Computed values

- Cl8NaPu2 (space group C2/m): DFT-HSE06 calculated minimum direct band gap 0.35 eV
- OPdSc2Y (space group P4/mmm): DFT-r2SCAN magnetic moment 0.13 Bohr magnetons per atom